Relaxed structures from a DFT study of an N vacancy near the interface of SiO2 on the polar faces of Al0.25Ga0.75N

They can include metastable forms and reference structures, such as a clean host or a free molecule. Learned potentials proposed many of the starting structures, and made any amorphous part.

A periodic cell (Al20Ga59H6N74O73Si33, charge +1), relaxed in r2SCAN:
265
Lattice="11.4786 0 0 -0.4415 11.4701 0 0.8757 -0.6175 24.9292" pbc="T T T"
N 2.321 8.828 0.427
N 8.482 7.185 0.497
N 4.646 11.058 0.574
N 9.406 4.161 0.676
N 6.251 4.878 0.734
N 3.298 5.7 0.707
N 0.166 6.439 0.693
N 1.035 3.388 0.836
N 10.771 9.56 0.835
N 7.804 10.337 0.827
N 1.888 0.41 0.855
N 10.383 1.134 0.913
N 7.241 1.9 0.855
N 4.142 2.682 0.942
Ga 10.321 7.713 1.244
Ga 4.141 9.271 1.169
Ga 3.747 0.833 1.313
Ga 11.159 4.695 1.339
Ga 8.039 5.399 1.265
Ga 1.922 7.03 1.265
Ga 7.304 8.551 1.339
Al 1.071 10.064 1.279
Ga 6.808 0.087 1.356
Ga 9.029 2.392 1.404
Ga 2.779 3.941 1.429
Al 4.992 6.038 1.413
Al 9.512 10.862 1.433
Al 0.601 1.649 1.453
Ga 5.92 3.141 1.501
N 8.045 5.445 3.24
N 1.984 7.006 3.243
N 10.286 7.719 3.209
N 4.131 9.208 3.179
N 1.118 9.978 3.189
N 6.79 0.086 3.294
N 3.74 0.844 3.276
N 0.64 1.64 3.313
N 8.987 2.402 3.343
N 11.182 4.686 3.279
N 5.018 6.21 3.267
N 7.17 8.481 3.251
N 9.459 10.792 3.301
N 5.921 3.201 3.405
N 2.82 3.99 3.353
Ga 1.961 0.323 3.882
Ga 10.34 1.122 3.936
Ga 9.408 4.202 3.932
Al 6.341 4.962 3.936
Al 3.258 5.74 3.918
Ga 0.175 6.476 3.882
Ga 8.537 7.209 3.905
Al 5.435 7.984 3.865
Al 2.397 8.754 3.871
Ga 10.799 9.501 3.869
Ga 7.681 10.287 3.93
Ga 4.589 11.014 3.912
Ga 7.227 1.871 3.975
Ga 4.134 2.644 3.952
Ga 1.039 3.428 3.953
N 1.952 0.337 5.819
N 6.338 4.971 5.817
N 3.246 5.753 5.807
N 0.2 6.45 5.846
N 8.537 7.245 5.845
N 5.428 8.022 5.767
N 2.423 8.736 5.793
N 10.791 9.511 5.809
N 10.333 1.11 5.863
N 7.205 1.835 5.902
N 4.127 2.645 5.882
N 1.007 3.442 5.876
N 9.455 4.213 5.871
N 7.638 10.306 5.872
N 4.613 11.001 5.872
Al 1.941 6.984 6.425
Al 6.778 0.084 6.49
Ga 3.713 0.835 6.484
Ga 0.631 1.619 6.482
Ga 8.996 2.395 6.467
Ga 5.91 3.182 6.499
Ga 2.793 3.955 6.465
Al 11.197 4.695 6.462
Ga 8.094 5.46 6.528
Ga 5.023 6.245 6.513
Ga 10.32 7.744 6.469
Ga 7.188 8.504 6.505
Al 4.155 9.251 6.455
Ga 1.074 10.028 6.462
Ga 9.45 10.778 6.46
N 11.198 4.668 8.341
N 1.944 6.961 8.319
N 6.774 0.104 8.381
N 3.688 0.883 8.432
N 0.666 1.574 8.419
N 8.992 2.382 8.38
N 5.879 3.225 8.445
N 2.824 3.917 8.393
N 10.294 7.77 8.41
N 4.192 9.229 8.364
N 1.085 10.092 8.422
N 9.455 10.765 8.389
N 8.05 5.443 8.472
N 5.074 6.245 8.498
N 7.148 8.479 8.462
Al 4.13 2.673 8.95
Ga 2.395 8.756 8.931
Ga 10.325 1.1 8.986
Ga 7.222 1.906 9.034
Ga 1.045 3.389 9.048
Ga 9.432 4.164 9.029
Ga 3.284 5.685 9.041
Ga 0.136 6.463 8.954
Ga 7.675 10.281 9.013
Ga 4.574 11.04 9.038
Al 1.974 0.367 9.06
Al 6.334 4.949 9.142
Ga 8.531 7.24 9.114
Ga 10.796 9.537 9.09
Al 5.436 8.007 9.159
N 4.099 2.726 10.782
N 10.315 1.116 10.886
N 9.447 4.101 10.937
N 0.169 6.488 10.875
N 2.376 8.684 10.863
N 7.71 10.288 10.927
N 2.008 0.389 11.007
N 7.267 1.913 10.981
N 1.006 3.307 10.989
N 3.215 5.72 11.022
N 4.546 11.022 11.022
N 6.329 4.93 11.099
N 8.551 7.242 11.05
N 5.357 8.077 11.147
N 10.845 9.578 11.085
Al 1.889 6.952 11.212
Ga 6.808 0.11 11.53
Ga 3.821 1.004 11.53
Ga 11.211 4.67 11.532
Al 0.565 1.536 11.573
Al 9.034 2.366 11.567
Ga 5.832 3.08 11.586
Ga 1.197 10.053 11.599
Ga 9.448 10.829 11.556
Ga 2.762 3.889 11.661
Ga 8.174 5.406 11.669
Ga 7.232 8.537 11.694
Al 3.958 9.335 11.665
Ga 4.988 6.212 11.805
Ga 10.345 7.739 11.754
O 5.071 1.961 13.032
O 2.669 9.763 13.111
O 11.724 0.942 13.187
H 2.812 3.782 13.179
O 6.953 -0.071 13.299
O 9.32 2.124 13.257
O 11.401 5.137 13.27
H 10.549 7.855 13.268
O 8.703 5.255 13.383
O 7.536 8.905 13.462
O 4.992 6.027 13.629
O 9.098 11.027 13.741
Si 10.306 1.073 13.969
Si 7.51 10.4 14.049
Si 10.093 5.231 14.196
Si 5.205 2.264 14.645
O 3.266 7.692 14.589
Si 3.003 9.276 14.68
O 6.383 3.406 14.759
O 4.4 10.033 14.903
Si 4.134 6.357 14.954
O 3.731 2.712 15.143
O 10.153 3.991 15.224
O 2.993 5.228 15.24
O 10.106 6.544 15.183
O 10.63 1.448 15.505
O 5.612 1.009 15.565
O 6.926 10.467 15.569
O 1.152 3.231 15.681
Si 2.686 3.744 15.816
O 1.895 9.539 15.829
O 7.752 5.587 15.89
Si 5.378 10.908 15.852
Si 11.067 2.946 16.016
Si 7.117 4.072 16.057
O 5.032 6.598 16.325
Si 8.948 6.664 16.287
O 8.637 8.263 16.517
O 10.921 9.657 16.649
O 8.125 3.006 16.74
O 5.91 4.277 17.127
Si 0.967 9.387 17.166
Si 9.472 9.389 17.349
O 4.88 10.556 17.343
O 2.97 3.778 17.387
O 10.618 3.06 17.582
Si 5.574 5.773 17.65
O 8.614 10.741 17.632
O 9.459 6.18 17.75
O 1.062 7.926 17.912
Si 9.06 2.965 18.075
O 1.437 10.523 18.249
O 6.902 6.282 18.486
Si 3.12 4.611 18.739
O 4.372 5.645 18.716
Si 5.367 -0.46 18.892
O 8.875 1.588 18.88
Si 8.41 5.776 18.918
O 9.875 8.904 18.851
Si 8.467 0.038 18.957
O 1.811 5.534 18.976
O 4.476 0.886 19.106
O 8.563 4.164 19.067
O 6.892 -0.069 19.164
Si 1.365 7.058 19.272
Si 1.68 -0.375 19.767
O 3.388 3.438 19.808
O 4.446 9.724 19.784
O 2.089 1.178 19.964
O 2.584 7.81 20.024
Si 3.572 1.856 20.058
Si 9.946 9.838 20.184
O 11.188 10.861 20.197
O 8.876 6.491 20.293
O 11.559 6.88 20.274
O 8.649 10.78 20.271
Si 3.261 9.108 20.705
O 2.148 10.275 20.826
Si 10.165 7.123 21.044
O 10.025 8.713 21.328
O 4.329 1.895 21.489
O 5.801 -0.259 22.061
O 3.651 8.654 22.233
Si 5.239 1.151 22.563
O 10.078 6.458 22.566
O 5.377 4.2 23.211
O 1.553 7.308 23.234
O 6.141 8.674 23.174
O 11.478 4.281 23.268
O 2.759 4.69 23.335
O 6.438 1.917 23.361
O 10.193 1.918 23.379
O 8.776 4.116 23.38
O 1.561 0.886 23.488
O 7.374 6.27 23.482
O 4.669 6.601 23.546
Si 2.692 8.383 23.529
Ga 6.034 10.434 23.529
O 8.227 -0.547 23.552
O 8.715 8.339 23.562
O 10.361 10.349 23.603
O 4.144 0.633 23.721
Ga 7.029 3.674 23.708
Ga 1.192 5.568 23.663
Si 8.96 6.761 23.689
O 1.996 9.859 23.669
Si 10.209 3.465 23.786
Si 4.209 5.044 23.837
Si 6.114 7.254 23.77
Ga 11.293 0.6 23.858
Si 2.722 -0.059 24.022
Si 8.886 9.869 23.978
H 1.939 2.756 24.74
H 11.594 9.032 24.743
H 8.088 1.249 24.759
H 5.108 2.096 24.856

A periodic cell (Al20Ga59H6N74O73Si33, charge +2, net moment 1 μB), relaxed in r2SCAN:
265
Lattice="11.4786 0 0 -0.4415 11.4701 0 0.8757 -0.6175 24.9292" pbc="T T T"
N 2.278 8.839 0.431
N 8.459 7.177 0.467
N 9.386 4.152 0.647
N 0.146 6.441 0.648
O 5.416 7.905 0.636
N 4.586 11.005 0.561
N 6.232 4.88 0.701
N 3.294 5.74 0.665
N 1.842 0.413 0.818
N 7.199 1.876 0.812
N 1.017 3.395 0.795
N 10.72 9.557 0.797
N 7.757 10.318 0.792
N 10.347 1.125 0.864
N 4.117 2.692 0.9
Ga 10.306 7.702 1.222
Ga 6.772 0.076 1.346
Ga 3.678 0.869 1.294
Ga 11.138 4.695 1.311
Ga 8.02 5.381 1.254
Ga 1.889 7.016 1.257
Ga 3.955 9.348 1.284
Al 1.004 10.074 1.268
Al 0.56 1.661 1.42
Ga 8.993 2.384 1.372
Ga 2.764 3.972 1.387
Al 4.998 6.093 1.37
Ga 7.363 8.534 1.363
Al 9.469 10.864 1.403
Ga 5.894 3.15 1.472
N 3.708 0.847 3.244
N 11.155 4.69 3.247
N 8.021 5.446 3.218
N 4.997 6.224 3.233
N 1.955 7.01 3.223
N 10.257 7.72 3.181
N 7.142 8.48 3.239
N 4.091 9.21 3.197
N 1.083 9.983 3.168
N 6.752 0.082 3.269
N 0.606 1.645 3.278
N 8.956 2.4 3.306
N 2.796 4 3.312
N 9.421 10.793 3.268
N 5.894 3.204 3.373
Ga 1.923 0.331 3.869
Ga 10.309 1.125 3.918
Ga 4.106 2.657 3.931
Ga 1.016 3.435 3.928
Ga 9.384 4.199 3.913
Al 6.311 4.967 3.915
Al 3.241 5.745 3.896
Ga 0.145 6.474 3.871
Ga 8.514 7.204 3.904
Al 5.411 7.978 3.872
Al 2.346 8.753 3.884
Ga 10.76 9.504 3.857
Ga 7.651 10.289 3.927
Ga 4.557 11.033 3.924
Ga 7.198 1.878 3.957
N 1.925 0.343 5.799
N 10.307 1.114 5.839
N 0.984 3.448 5.849
N 9.431 4.215 5.847
N 6.312 4.976 5.795
N 3.223 5.759 5.784
N 0.174 6.454 5.826
N 8.513 7.248 5.833
N 5.402 8.029 5.76
N 2.392 8.742 5.787
N 10.763 9.516 5.789
N 7.178 1.839 5.878
N 4.101 2.651 5.855
N 7.61 10.313 5.858
N 4.585 11.009 5.863
Al 11.173 4.698 6.448
Al 1.917 6.984 6.418
Al 6.753 0.092 6.487
Ga 3.683 0.847 6.479
Ga 0.604 1.627 6.469
Ga 8.97 2.399 6.455
Ga 5.884 3.188 6.487
Ga 2.769 3.962 6.452
Ga 8.069 5.461 6.517
Ga 4.998 6.246 6.508
Ga 10.296 7.748 6.463
Ga 7.165 8.508 6.503
Al 4.127 9.256 6.455
Ga 1.044 10.036 6.458
Ga 9.424 10.786 6.452
N 11.177 4.674 8.323
N 1.923 6.967 8.306
N 6.752 0.112 8.371
N 3.665 0.892 8.42
N 0.643 1.582 8.401
N 8.969 2.388 8.364
N 5.857 3.231 8.428
N 2.805 3.924 8.377
N 10.273 7.778 8.397
N 4.169 9.237 8.358
N 1.062 10.099 8.41
N 9.433 10.772 8.374
N 8.029 5.448 8.456
N 5.052 6.251 8.488
N 7.127 8.487 8.451
Al 4.109 2.681 8.945
Ga 0.116 6.469 8.946
Ga 2.371 8.761 8.93
Ga 10.303 1.107 8.978
Ga 7.201 1.914 9.029
Ga 1.024 3.397 9.036
Ga 9.412 4.17 9.021
Ga 3.262 5.691 9.039
Ga 7.654 10.289 9.008
Ga 4.553 11.049 9.036
Al 1.951 0.374 9.052
Al 6.314 4.954 9.135
Ga 8.511 7.245 9.105
Ga 10.773 9.544 9.085
Al 5.414 8.015 9.155
N 4.083 2.734 10.777
N 10.298 1.125 10.875
N 9.429 4.11 10.926
N 0.15 6.496 10.862
N 2.355 8.691 10.862
N 7.692 10.298 10.917
N 1.991 0.397 10.993
N 7.25 1.922 10.972
N 0.99 3.317 10.974
N 3.197 5.728 11.018
N 8.532 7.25 11.038
N 4.528 11.032 11.017
N 6.314 4.937 11.088
N 5.339 8.087 11.138
N 10.826 9.588 11.075
Al 1.867 6.958 11.218
Ga 6.792 0.119 11.525
Ga 3.802 1.012 11.523
Ga 11.194 4.678 11.521
Al 0.549 1.548 11.56
Al 9.018 2.375 11.559
Ga 5.815 3.09 11.587
Ga 1.177 10.063 11.594
Ga 9.431 10.84 11.554
Ga 2.744 3.896 11.658
Ga 8.158 5.415 11.666
Ga 10.325 7.748 11.744
Ga 7.216 8.546 11.687
Al 3.939 9.344 11.665
Ga 4.975 6.221 11.798
O 5.062 1.987 13.038
O 2.661 9.778 13.112
O 11.72 0.959 13.175
O 9.313 2.138 13.248
H 2.791 3.776 13.176
O 6.952 -0.059 13.293
O 11.402 5.154 13.254
H 10.535 7.865 13.257
O 8.706 5.281 13.376
O 7.536 8.917 13.451
O 5.003 6.039 13.619
O 9.1 11.04 13.719
Si 10.304 1.091 13.958
Si 7.516 10.413 14.035
Si 10.097 5.25 14.186
O 3.283 7.712 14.576
Si 5.21 2.287 14.651
Si 3.019 9.295 14.679
O 6.39 3.429 14.76
Si 4.147 6.375 14.945
O 4.417 10.054 14.886
O 3.746 2.739 15.175
O 10.155 4.004 15.208
O 3.001 5.252 15.227
O 10.121 6.558 15.18
O 10.631 1.463 15.494
O 5.623 1.028 15.565
O 6.948 10.487 15.56
O 1.158 3.247 15.66
Si 2.685 3.776 15.815
Si 5.398 10.925 15.834
O 7.767 5.611 15.898
O 1.941 9.55 15.86
Si 11.075 2.963 15.998
Si 7.127 4.095 16.054
O 5.047 6.619 16.315
Si 8.97 6.683 16.288
O 8.671 8.284 16.527
O 8.135 3.028 16.733
O 10.972 9.65 16.686
O 5.923 4.301 17.13
Si 1.02 9.397 17.199
O 4.916 10.552 17.329
O 2.925 3.846 17.394
Si 9.51 9.4 17.363
O 10.632 3.085 17.567
Si 5.592 5.801 17.642
O 8.654 10.758 17.635
O 9.48 6.205 17.757
O 1.146 7.95 17.974
Si 9.077 2.992 18.06
O 1.476 10.534 18.289
O 6.92 6.307 18.49
O 4.389 5.686 18.711
Si 3.144 4.645 18.753
Si 5.405 -0.455 18.868
Si 8.5 0.067 18.945
O 8.891 1.617 18.869
Si 8.427 5.793 18.915
O 9.9 8.928 18.878
O 4.494 0.878 19.078
O 8.579 4.183 19.062
O 1.853 5.565 19.089
O 6.924 -0.059 19.167
Si 1.419 7.097 19.345
Si 1.725 -0.358 19.8
O 3.453 3.447 19.788
O 4.508 9.729 19.785
O 2.111 1.204 19.964
Si 3.603 1.864 20.023
O 2.621 7.846 20.145
Si 9.965 9.867 20.205
O 8.899 6.491 20.305
O 11.587 6.956 20.321
O 8.695 10.843 20.274
O 11.251 10.833 20.274
Si 3.335 9.162 20.743
O 2.24 10.341 20.868
Si 10.169 7.164 21.044
O 9.957 8.74 21.358
O 4.369 1.873 21.454
O 5.746 -0.333 22.082
O 3.781 8.75 22.312
Si 5.234 1.128 22.548
O 10.107 6.527 22.59
O 5.372 4.234 23.18
O 11.481 4.275 23.245
O 1.607 7.318 23.182
O 6.432 1.912 23.325
O 2.777 4.764 23.272
O 1.501 0.859 23.437
O 10.145 1.918 23.352
O 8.781 4.166 23.363
O 7.344 6.209 23.374
O 4.727 6.691 23.523
Si 2.709 8.405 23.531
O 7.599 10.737 23.47
Ga 1.188 5.584 23.617
O 8.442 8.269 23.554
O 1.965 9.855 23.639
Ga 5.856 10.318 23.56
O 10.228 10.329 23.554
O 4.109 0.632 23.697
Ga 7.018 3.691 23.672
Si 8.923 6.69 23.66
Ga 11.232 0.574 23.814
Si 10.204 3.468 23.759
Si 4.221 5.111 23.795
Si 6.194 7.266 23.819
Si 8.783 9.804 23.948
Si 2.678 -0.057 23.983
H 8.027 1.25 24.717
H 1.912 2.764 24.699
H 11.56 9.02 24.704
H 5.083 2.112 24.816

A periodic cell (Al20Ga59H6N74O73Si33, charge +2, net moment 1 μB), relaxed in r2SCAN:
265
Lattice="11.4786 0 0 -0.4415 11.4701 0 0.8757 -0.6175 24.9292" pbc="T T T"
N 2.298 8.832 0.419
N 8.478 7.165 0.482
N 4.648 11.025 0.51
N 9.408 4.154 0.67
N 6.261 4.861 0.715
N 3.319 5.719 0.676
N 0.174 6.43 0.677
N 1.878 0.408 0.844
N 7.24 1.884 0.84
N 1.037 3.39 0.821
N 10.754 9.554 0.828
N 7.819 10.341 0.824
N 10.386 1.136 0.899
N 4.146 2.686 0.921
Ga 10.34 7.702 1.244
Ga 4.01 9.37 1.235
Ga 6.805 0.071 1.338
Ga 3.733 0.844 1.287
Ga 11.159 4.689 1.338
Ga 8.045 5.384 1.272
Ga 1.919 7.024 1.269
Al 1.039 10.07 1.284
Ga 9.028 2.385 1.403
Ga 2.775 3.938 1.416
Al 4.991 5.955 1.444
Ga 7.411 8.562 1.376
Al 9.518 10.874 1.439
Al 0.598 1.654 1.451
Ga 5.928 3.12 1.498
N 8.045 5.44 3.238
N 1.985 7.002 3.235
N 10.285 7.714 3.202
N 4.118 9.211 3.183
N 1.112 9.976 3.184
N 6.784 0.08 3.276
N 3.741 0.84 3.25
N 0.64 1.64 3.306
N 8.987 2.397 3.336
N 2.823 3.992 3.334
N 11.182 4.683 3.272
N 5.019 6.2 3.271
N 7.179 8.479 3.258
N 9.458 10.793 3.3
N 5.923 3.197 3.396
Ga 1.96 0.324 3.883
Ga 10.342 1.123 3.945
Ga 4.134 2.643 3.949
Ga 9.411 4.195 3.938
Al 3.253 5.736 3.928
Ga 0.171 6.469 3.89
Ga 8.543 7.197 3.922
Al 5.438 7.98 3.863
Al 2.378 8.749 3.887
Ga 10.792 9.499 3.879
Ga 7.68 10.296 3.942
Ga 4.591 11.029 3.927
Ga 7.228 1.866 3.976
Ga 1.04 3.427 3.955
Al 6.349 4.952 3.95
N 1.952 0.337 5.814
N 6.338 4.968 5.822
N 3.244 5.752 5.808
N 0.199 6.449 5.844
N 5.426 8.022 5.759
N 2.419 8.735 5.795
N 10.79 9.509 5.811
N 10.333 1.11 5.864
N 7.204 1.832 5.897
N 4.126 2.644 5.873
N 1.008 3.442 5.872
N 9.455 4.211 5.87
N 8.538 7.242 5.851
N 7.636 10.308 5.874
N 4.612 11.002 5.871
Al 1.94 6.981 6.436
Al 6.777 0.085 6.502
Ga 3.709 0.837 6.494
Ga 0.631 1.619 6.49
Ga 8.995 2.393 6.476
Ga 5.908 3.179 6.508
Ga 2.793 3.952 6.474
Al 11.197 4.693 6.47
Ga 8.095 5.457 6.541
Ga 5.023 6.244 6.522
Ga 10.321 7.743 6.482
Ga 7.187 8.503 6.513
Al 4.153 9.249 6.462
Ga 1.072 10.03 6.472
Ga 9.45 10.779 6.471
N 11.198 4.668 8.344
N 1.943 6.961 8.322
N 6.773 0.105 8.385
N 3.687 0.884 8.434
N 0.666 1.575 8.421
N 8.991 2.383 8.384
N 5.878 3.224 8.447
N 2.825 3.917 8.396
N 10.294 7.771 8.416
N 4.191 9.23 8.366
N 1.084 10.093 8.425
N 9.455 10.765 8.393
N 8.05 5.442 8.478
N 5.073 6.246 8.5
N 7.147 8.48 8.464
Ga 2.394 8.755 8.941
Ga 10.324 1.1 8.997
Ga 7.222 1.906 9.045
Al 4.13 2.674 8.961
Ga 9.433 4.164 9.041
Ga 0.136 6.463 8.966
Ga 7.675 10.282 9.024
Ga 4.574 11.042 9.048
Al 1.974 0.368 9.071
Ga 1.044 3.39 9.058
Ga 3.283 5.686 9.052
Ga 8.531 7.24 9.124
Ga 10.796 9.539 9.104
Al 6.334 4.949 9.152
Al 5.435 8.009 9.168
N 4.099 2.728 10.79
N 10.315 1.118 10.893
N 9.446 4.104 10.945
N 0.169 6.489 10.883
N 2.375 8.685 10.87
N 7.71 10.29 10.934
N 2.009 0.392 11.013
N 7.267 1.915 10.988
N 1.006 3.308 10.995
N 3.215 5.722 11.028
N 4.546 11.025 11.027
N 6.329 4.932 11.105
N 8.551 7.245 11.057
N 5.357 8.08 11.15
N 10.845 9.581 11.093
Al 1.888 6.953 11.228
Ga 6.809 0.112 11.54
Ga 3.822 1.007 11.542
Ga 11.211 4.671 11.543
Al 0.565 1.538 11.583
Al 9.035 2.369 11.577
Ga 5.832 3.083 11.597
Ga 1.198 10.056 11.611
Ga 9.449 10.832 11.573
Ga 2.762 3.891 11.671
Ga 8.174 5.409 11.681
Ga 7.232 8.54 11.704
Al 3.958 9.338 11.672
Ga 4.988 6.216 11.814
Ga 10.345 7.742 11.764
O 5.074 1.969 13.04
O 2.67 9.77 13.114
O 11.724 0.941 13.194
H 2.81 3.786 13.188
O 6.951 -0.069 13.308
O 9.323 2.129 13.266
O 11.403 5.143 13.278
H 10.55 7.858 13.277
O 8.705 5.262 13.394
O 7.536 8.909 13.471
O 4.991 6.042 13.636
O 9.097 11.031 13.746
Si 10.308 1.077 13.979
Si 7.509 10.403 14.058
Si 10.096 5.238 14.206
O 3.265 7.706 14.604
Si 5.208 2.277 14.653
Si 3.004 9.291 14.686
O 6.384 3.421 14.769
O 4.4 10.049 14.908
Si 4.134 6.37 14.963
O 3.734 2.723 15.15
O 10.155 3.998 15.235
O 2.994 5.24 15.248
O 10.11 6.552 15.193
O 10.634 1.453 15.514
O 5.62 1.024 15.574
O 6.926 10.473 15.579
O 1.155 3.239 15.692
Si 2.688 3.755 15.822
O 1.893 9.564 15.83
O 7.756 5.598 15.909
Si 5.378 10.922 15.856
Si 11.07 2.953 16.024
Si 7.12 4.082 16.068
O 5.034 6.609 16.334
Si 8.953 6.676 16.296
O 8.638 8.275 16.525
O 10.918 9.673 16.657
O 8.126 3.014 16.751
O 5.915 4.288 17.142
Si 0.966 9.411 17.164
O 4.872 10.578 17.349
O 2.976 3.791 17.395
Si 9.469 9.402 17.355
O 10.621 3.066 17.591
O 8.611 10.754 17.644
Si 5.579 5.785 17.657
O 9.463 6.201 17.765
O 1.075 7.95 17.912
Si 9.064 2.974 18.083
O 1.43 10.543 18.256
O 6.902 6.294 18.508
Si 3.125 4.63 18.74
O 4.379 5.663 18.731
Si 5.363 -0.438 18.894
O 8.874 1.601 18.897
Si 8.414 5.785 18.923
O 9.873 8.916 18.86
Si 8.463 0.053 18.965
O 1.819 5.556 18.98
O 4.471 0.905 19.131
O 8.57 4.176 19.077
O 6.887 -0.054 19.175
Si 1.37 7.079 19.265
Si 1.666 -0.348 19.766
O 3.387 3.463 19.821
O 4.442 9.742 19.79
O 2.069 1.207 19.959
O 2.575 7.833 20.047
Si 3.553 1.88 20.061
Si 9.937 9.853 20.189
O 11.18 10.875 20.213
O 8.868 6.497 20.314
O 11.56 6.9 20.263
O 8.638 10.791 20.283
Si 3.246 9.144 20.7
O 2.144 10.314 20.834
Si 10.173 7.14 21.032
O 10.011 8.725 21.336
O 4.282 1.914 21.514
O 5.796 -0.232 22.024
O 3.639 8.696 22.247
Si 5.212 1.158 22.554
O 10.12 6.474 22.565
O 6.233 8.679 22.806
O 5.44 4.294 23.153
Si 6.129 7.201 23.161
O 1.548 7.305 23.223
O 11.497 4.26 23.266
O 2.79 4.721 23.309
O 7.4 6.263 23.342
O 6.397 1.936 23.364
O 10.171 1.915 23.376
O 8.788 4.136 23.38
Ga 6.026 10.389 23.444
O 1.555 0.907 23.48
O 4.694 6.649 23.503
Si 2.653 8.407 23.517
O 8.203 -0.58 23.558
Ga 1.198 5.561 23.646
O 8.697 8.327 23.586
O 10.353 10.353 23.583
O 4.141 0.599 23.718
Ga 7.046 3.66 23.695
Si 8.99 6.756 23.672
O 1.939 9.866 23.664
Ga 11.287 0.604 23.843
Si 10.216 3.462 23.782
Si 4.237 5.062 23.817
Si 2.701 -0.056 24.012
Si 8.891 9.863 23.974
H 8.091 1.239 24.744
H 1.93 2.747 24.725
H 11.577 9.031 24.736
H 5.13 2.1 24.837
